| compound | symmetry | system | functional | result |
|---|---|---|---|---|
| Cu2HgSiS4 | No. 121 | - | DFT-HSE06 | theoretical minimum direct band gap 1.669 eV; hole conductivity effective mass (directional harmonic mean) 0.544 m_0 |
| hexaiodobenzene (C6I6) | - | -1.5% biaxial strain parallel to (001) | TPSSh | theoretical minimum direct band gap 1.973 eV |
| Li7TaO6 | R3 | +1% biaxial strain in the (10-10) plane | evGW0@r²SCAN | theoretical minimum direct band gap 7.584 eV |
| GaBr2 | Cm | on the lattice of GaI2 | DFT-r2SCAN | theoretical minimum direct band gap 3.909 eV |
| RaAgSF | No. 129 | uniaxially strained by +3% along [001] | HSEsol | theoretical minimum direct band gap 2.096 eV |
| ordered Mg0.25Cd0.75Se0.5Te0.5 | No. 35 | - | PBEsol+U | theoretical minimum direct band gap 0.765 eV |
| MoS3 | No. 62 | - | M06-2X | theoretical minimum direct band gap 3.938 eV |
| S2As2O9 | P21/c | at 1 GPa | HSE12 | theoretical minimum direct band gap 6.559 eV; hole conductivity effective mass (directional harmonic mean) 1.888 m_0 |
| C4H11NO2Te | No. 31 | - | HLE16 | theoretical minimum direct band gap 3.078 eV |
| Ga3Se2S | No. 156 | under 2 GPa pressure | HSE06+D3 | theoretical minimum direct band gap 1.944 eV |
| SrNa2S2 | No. 164 | - | DFT-r2SCAN | theoretical minimum direct band gap 3.581 eV |
| Ge2SiN4 | Fd-3m | -0.75% biaxial strain in the (001) plane | SCAN | theoretical minimum direct band gap 2.125 eV |